Calculated properties

HSE06+D3(BJ) run on SSe₇V₄ (P3m1, #156) (remark: doubtful: it includes the strain energy of another functional's geometry) finished: formation energy from the elements = -0.84 eV/atom
r2SCAN+SOC run on MoPt3Cu2 (P4/mmm) (remark: doubtful: it includes the strain energy of another functional's geometry) finished: formation energy from the elements = -0.24 eV/atom
DFT-PBEsol run on BrHSTl₂ (P2₁/m, #11) finished: formation energy from the elements = -0.50 eV/atom
MACE-MPA-0 (machine-learned potential) run on U2Ir2Ga (P4/mbm) finished: formation energy from the elements = -0.49 eV/atom
rVV10 run on Hf₃Se₁₀Ti₂ (C2/m, #12) finished: formation energy from the elements = -1.19 eV/atom
rSCAN run on CoCuMn₂Se₄ (P-42m, #111) (remark: doubtful) finished: formation energy from the elements = -0.48 eV/atom
HSE06+D3(BJ) run on MoSe₄Zr (Cm, #8) (remark: doubtful: it includes the strain energy of another functional's geometry) finished: formation energy from the elements = -0.99 eV/atom
DFT-r2SCAN run on Cu₄Hg₂S₄SeSi₂Te₃ (P1, #1) finished: formation energy from the elements = -0.32 eV/atom
DFT-PBEsol run on LuLaO2 (R-3m) finished: formation energy from the elements = -2.97 eV/atom
PET-OMAD-S (machine-learned potential) run on HfPdRhSn (F-43m, #216) finished: formation energy from the elements = -0.75 eV/atom
DFT-r2SCAN run on CaIn₂Pd₄ (I4/mcm, #140) finished: formation energy from the elements = -0.66 eV/atom
DFT-PBEsol run on Bi₂GaIn₈ (Immm, #71) finished: formation energy from the elements = 0.03 eV/atom